Calculated properties

We ran LAK on r²SCAN geometries on an O atom (neighbours Zn at 1.93 Å (which has 4 O), In at 2.05 Å (4 O), In at 2.21 Å (5 O), In at 2.59 Å (5 O); 3.42 Å from the defect) at an O vacancy holding one H (charge +1; as H on metal; the missing O was bonded to 2 In and 1 Ga; nearest metals In at 2.1 Å, In at 2.2 Å, Ga at 2.9 Å, Zn at 3.8 Å and Zn at 4.1 Å) in low-density a-InGaZnO4 model with ρ = 5.53 g·cm⁻³ (remark: such values missed their lab check; a learned potential made the glass) and found that its quadrupole coupling C_Q of ¹⁷O is 3.76 MHz and its field-gradient asymmetry η is 0.19.